{"formula": "Ac₃O₄I", "sg": "P4/mmm, no. 123", "xc": "r2SCAN", "Ac 6d orbital occupancy per atom": 1.2, "DOS-weighted average of E − E_VBM over occupied Ac 6d states [eV]": -1.65, "Ac 5f orbital occupancy per atom": 0.4, "DOS-weighted average of E − E_VBM over occupied Ac 5f states [eV]": -1.07, "O 2p orbital occupancy per atom": 4.7, "DOS-weighted average of E − E_VBM over occupied O 2p states [eV]": -1.05}
{"formula": "Y2Ir4SnGe3", "sg": "P-4m2", "xc": "r2SCAN", "Y 4d orbital occupancy per atom": 1.9, "Y 4d-band center vs. EF (occupied states) [eV]": -2.78, "Ir 5d orbital occupancy per atom": 8.1, "Ir 5d-band center vs. EF (occupied states) [eV]": -3.03, "Sn 5s orbital occupancy per atom": 1.3, "Sn 5s-band center vs. EF (occupied states) [eV]": -8.51}
{"formula": "LaY₃Ru", "sg": "P-1, no. 2", "xc": "r2SCAN", "Ru 4d orbital occupancy per atom": 7.5, "Ru 4d-band center vs. EF (occupied states) [eV]": -2.32}
{"formula": "C₁₀H₄CuN₅O₂", "sg": "P-1, no. 2", "xc": "r2SCAN+rVV10", "N 2p orbital occupancy per atom": 3.6, "DOS-weighted average of E − E_VBM over occupied N 2p states [eV]": -5.40, "H 1s orbital occupancy per atom": 0.6, "DOS-weighted average of E − E_VBM over occupied H 1s states [eV]": -6.62}
{"formula": "Ni₂PtSb₆", "sg": "P-31m, no. 162", "xc": "r2SCAN", "Sb 5p orbital occupancy per atom": 3.3, "Sb 5p-band center vs. EF (occupied states) [eV]": -3.46}
{"formula": "La₄Ge₂As", "sg": "I-42d, no. 122", "xc": "r2SCAN", "La 5d orbital occupancy per atom": 2.0, "La 4f orbital occupancy per atom": 0.2, "La 4f-band center vs. EF (occupied states) [eV]": -1.58, "Ge 4s orbital occupancy per atom": 1.4, "Ge 4s-band center vs. EF (occupied states) [eV]": -7.85, "Ge 4p orbital occupancy per atom": 3.0}
{"formula": "Am(H2SO4)2(HSO4)2", "sg": "P-1", "xc": "r2SCAN+rVV10", "Am 6d orbital occupancy per atom": 0.7, "DOS-weighted average of E − E_VBM over occupied Am 6d states [eV]": -8.57, "Am 5f orbital occupancy per atom": 7.0, "DOS-weighted average of E − E_VBM over occupied Am 5f states [eV]": -0.21, "H 1s orbital occupancy per atom": 0.1, "DOS-weighted average of E − E_VBM over occupied H 1s states [eV]": -9.60}
{"formula": "Mg₃In₄Bi₅", "sg": "C2/m, no. 12", "xc": "r2SCAN+rVV10", "In 5s orbital occupancy per atom": 1.5, "In 5s-band center vs. EF (occupied states) [eV]": -4.70, "In 5p orbital occupancy per atom": 1.7, "Bi 6s orbital occupancy per atom": 1.8, "Bi 6s-band center vs. EF (occupied states) [eV]": -10.90, "Bi 6p orbital occupancy per atom": 3.6}
{"formula": "HfFeGe₂", "sg": "P4/nmm, no. 129", "xc": "r2SCAN", "Ge 4p orbital occupancy per atom": 2.9, "Ge 4p-band center vs. EF (occupied states) [eV]": -3.35}
{"formula": "Y₄RuRh", "sg": "I4₁/amd, no. 141", "xc": "r2SCAN", "Y 4d orbital occupancy per atom": 1.9, "Y 4d-band center vs. EF (occupied states) [eV]": -1.92, "Ru 4d orbital occupancy per atom": 7.6, "Ru 4d-band center vs. EF (occupied states) [eV]": -1.96, "Rh 4d orbital occupancy per atom": 8.5, "Rh 4d-band center vs. EF (occupied states) [eV]": -2.71}
{"formula": "LaMgCu₂Si₂", "sg": "P-3m1, no. 164", "xc": "r2SCAN", "La 5d orbital occupancy per atom": 2.4, "La 5d-band center vs. EF (occupied states) [eV]": -2.26, "La 4f orbital occupancy per atom": 0.2, "La 4f-band center vs. EF (occupied states) [eV]": -1.62, "Cu 3d orbital occupancy per atom": 9.7, "Cu 3d-band center vs. EF (occupied states) [eV]": -3.53}
{"formula": "GdNpSe4", "sg": "Imm2", "xc": "r2SCAN+rVV10", "Se 4p orbital occupancy per atom": 4.4, "Se 4p-band center vs. EF (occupied states) [eV]": -2.61}
{"formula": "YCrTiO₅", "sg": "Pbam, no. 55", "xc": "r2SCAN+U", "O 2p orbital occupancy per atom": 4.9, "DOS-weighted average of E − E_VBM over occupied O 2p states [eV]": -3.38}
{"formula": "KPd₂P₂", "sg": "C2/m, no. 12", "xc": "r2SCAN", "K 3p orbital occupancy per atom": 6.0, "K 3p-band center vs. EF (occupied states) [eV]": -15.19, "Pd 4d orbital occupancy per atom": 9.2, "Pd 4d-band center vs. EF (occupied states) [eV]": -4.05, "P 3p orbital occupancy per atom": 3.7, "P 3p-band center vs. EF (occupied states) [eV]": -4.25}
{"formula": "IrCuGe₄", "sg": "I4/mcm, no. 140", "xc": "r2SCAN", "Ir 5d orbital occupancy per atom": 8.0, "Ir 5d-band center vs. EF (occupied states) [eV]": -4.09, "Cu 3d orbital occupancy per atom": 9.7, "Cu 3d-band center vs. EF (occupied states) [eV]": -3.43, "Ge 4s orbital occupancy per atom": 1.5, "Ge 4s-band center vs. EF (occupied states) [eV]": -8.92}
{"formula": "Pd₈CuBi₂", "sg": "C2/m, no. 12", "xc": "r2SCAN", "Pd 4d orbital occupancy per atom": 9.4, "Pd 4d-band center vs. EF (occupied states) [eV]": -2.64, "Cu 3d orbital occupancy per atom": 9.8, "Cu 3d-band center vs. EF (occupied states) [eV]": -2.34, "Bi 6s orbital occupancy per atom": 1.7, "Bi 6s-band center vs. EF (occupied states) [eV]": -11.55}
{"formula": "PdCd2In", "sg": "P63/mmc", "xc": "r2SCAN", "In 5p orbital occupancy per atom": 2.7, "In 5p-band center vs. EF (occupied states) [eV]": -3.05}
{"formula": "Rb2Li2US4", "sg": "C2/m", "xc": "r2SCAN+rVV10", "Rb 4p orbital occupancy per atom": 6.0, "DOS-weighted average of E − E_VBM over occupied Rb 4p states [eV]": -11.39, "U 6d orbital occupancy per atom": 2.4, "U 5f orbital occupancy per atom": 2.9, "DOS-weighted average of E − E_VBM over occupied U 5f states [eV]": -0.75, "S 3p orbital occupancy per atom": 4.9}
{"formula": "Ba₄CuAu", "sg": "P2₁/c, no. 14", "xc": "r2SCAN", "Ba 5p orbital occupancy per atom": 6.0, "Ba 5p-band center vs. EF (occupied states) [eV]": -14.65, "Cu 3d orbital occupancy per atom": 9.9, "Cu 3d-band center vs. EF (occupied states) [eV]": -3.01, "Au 5d orbital occupancy per atom": 9.8, "Au 5d-band center vs. EF (occupied states) [eV]": -4.90}
{"formula": "Ag2AuSb", "sg": "I4/mmm", "xc": "r2SCAN", "Sb 5p orbital occupancy per atom": 3.7, "Sb 5p-band center vs. EF (occupied states) [eV]": -3.84}
{"formula": "La₂ZnSb", "sg": "Amm2, no. 38", "xc": "r2SCAN+rVV10", "La 5d orbital occupancy per atom": 2.3, "La 5d-band center vs. EF (occupied states) [eV]": -1.68, "La 4f orbital occupancy per atom": 0.1, "La 4f-band center vs. EF (occupied states) [eV]": -1.59, "Zn 3d orbital occupancy per atom": 9.9, "Zn 3d-band center vs. EF (occupied states) [eV]": -7.26}
{"formula": "SiNCl", "sg": "Pca2₁, no. 29", "xc": "r2SCAN+rVV10", "Si 3p orbital occupancy per atom": 1.1, "DOS-weighted average of E − E_VBM over occupied Si 3p states [eV]": -4.43, "N 2p orbital occupancy per atom": 4.6, "DOS-weighted average of E − E_VBM over occupied N 2p states [eV]": -3.57, "Cl 3p orbital occupancy per atom": 5.3, "DOS-weighted average of E − E_VBM over occupied Cl 3p states [eV]": -1.90}
{"formula": "La₈Ni₂Ru", "sg": "C2/m, no. 12", "xc": "r2SCAN", "La 5d orbital occupancy per atom": 2.2, "La 5d-band center vs. EF (occupied states) [eV]": -1.35, "La 4f orbital occupancy per atom": 0.1, "La 4f-band center vs. EF (occupied states) [eV]": -1.39, "Ni 3d orbital occupancy per atom": 8.8, "Ni 3d-band center vs. EF (occupied states) [eV]": -2.01}
{"formula": "PtTeCl2", "sg": "P21/m", "xc": "r2SCAN+rVV10", "Pt 5d orbital occupancy per atom": 8.8, "DOS-weighted average of E − E_VBM over occupied Pt 5d states [eV]": -2.57, "Te 5s orbital occupancy per atom": 1.9, "DOS-weighted average of E − E_VBM over occupied Te 5s states [eV]": -10.97, "Te 5p orbital occupancy per atom": 3.5, "DOS-weighted average of E − E_VBM over occupied Te 5p states [eV]": -3.62}
{"formula": "C₄H₁₆CaCl₂N₈O₄", "sg": "P2₁/c, no. 14", "xc": "r2SCAN+rVV10", "C 2p orbital occupancy per atom": 1.6, "DOS-weighted average of E − E_VBM over occupied C 2p states [eV]": -5.83, "O 2p orbital occupancy per atom": 4.8, "DOS-weighted average of E − E_VBM over occupied O 2p states [eV]": -2.65, "N 2p orbital occupancy per atom": 4.2, "DOS-weighted average of E − E_VBM over occupied N 2p states [eV]": -4.77}
{"formula": "La5ZnSi3", "sg": "P-62m", "xc": "r2SCAN", "Si 3p orbital occupancy per atom": 3.0, "Si 3p-band center vs. EF (occupied states) [eV]": -1.65}
{"formula": "Ba₂RhAu₃In₄", "sg": "P-4m2, no. 115", "xc": "r2SCAN", "Ba 5p orbital occupancy per atom": 6.0, "Ba 5p-band center vs. EF (occupied states) [eV]": -13.69, "Rh 4d orbital occupancy per atom": 8.6, "Rh 4d-band center vs. EF (occupied states) [eV]": -1.68, "Au 5d orbital occupancy per atom": 9.6, "Au 5d-band center vs. EF (occupied states) [eV]": -4.77}
{"formula": "K3Mn2O8", "sg": "R-3m", "xc": "r2SCAN+U", "K 3p orbital occupancy per atom": 6.0, "K 3p-band center vs. EF (occupied states) [eV]": -12.56, "Mn 3d orbital occupancy per atom": 4.7, "Mn 3d-band center vs. EF (occupied states) [eV]": -5.73, "O 2p orbital occupancy per atom": 4.7, "O 2p-band center vs. EF (occupied states) [eV]": -3.67}
{"formula": "MgCo2Ga2", "sg": "P4/mbm", "xc": "r2SCAN", "Co 3d orbital occupancy per atom": 8.0, "Co 3d-band center vs. EF (occupied states) [eV]": -2.04, "Ga 4s orbital occupancy per atom": 1.2, "Ga 4s-band center vs. EF (occupied states) [eV]": -7.29, "Ga 4p orbital occupancy per atom": 2.7, "Ga 4p-band center vs. EF (occupied states) [eV]": -3.88}
{"formula": "C₉H₁₄GdN₃O₁₀", "sg": "P-1, no. 2", "xc": "r2SCAN+rVV10", "N 2p orbital occupancy per atom": 3.7, "DOS-weighted average of E − E_VBM over occupied N 2p states [eV]": -4.80, "H 1s orbital occupancy per atom": 0.6, "DOS-weighted average of E − E_VBM over occupied H 1s states [eV]": -5.12, "Gd 5d orbital occupancy per atom": 1.1, "DOS-weighted average of E − E_VBM over occupied Gd 5d states [eV]": -3.35}
{"formula": "La2Rh4Ga3Sn", "sg": "P-4m2", "xc": "r2SCAN", "La 5d orbital occupancy per atom": 1.9, "La 5d-band center vs. EF (occupied states) [eV]": -2.67, "La 4f orbital occupancy per atom": 0.2, "La 4f-band center vs. EF (occupied states) [eV]": -1.76, "Rh 4d orbital occupancy per atom": 8.4, "Rh 4d-band center vs. EF (occupied states) [eV]": -2.43}
{"formula": "W₂Al₃Ge", "sg": "P1, no. 1", "xc": "r2SCAN", "W 5d orbital occupancy per atom": 5.3, "W 5d-band center vs. EF (occupied states) [eV]": -2.44, "Al 3p orbital occupancy per atom": 2.1, "Al 3p-band center vs. EF (occupied states) [eV]": -4.02, "Ge 4s orbital occupancy per atom": 1.2, "Ge 4s-band center vs. EF (occupied states) [eV]": -9.08}